Computed values

Formula, Space group, Method, Atomic volume [Å³ per atom]
Cs3BiO3, P2_13, DFT (r2SCAN), 28.4
SrCuGe, P63/mmc, DFT (r2SCAN), 23.4
La6As2Te3Se, C2/m, r2SCAN+rVV10, 31.3
BaPtO3, P6_3/mmc, DFT (r2SCAN), 15.3
Rb5AuPu6Cl36, R3, r2SCAN+U, 33.8
Cu2Ti8O17, P-1, r2SCAN+U, 13.4
LuY3S6, P2_1/m, r2SCAN+rVV10, 21.1
NbNi4Pb, P4/nmm, DFT (r2SCAN), 15.3
Cs6K2BaTi2O9, P-1, DFT (r2SCAN), 23.7
Ti7Pt8AlSi8, F-43m, DFT (r2SCAN), 16.8
ThZr2N4, Pnma, DFT (r2SCAN), 13.5
Cs2AgAu2, Cmce, r2SCAN+rVV10, 31.3
Li5AgMo2Te3Se4, P312, r2SCAN+rVV10, 21.0
GaGeVO5, Pnma, DFT (r2SCAN), 12.2
TlGa2(OH)6F3, P-3c1, HSE06+D3, 9.4
Ba2Sc8Pd6CuSb8S2, P-4m2, DFT (r2SCAN), 23.1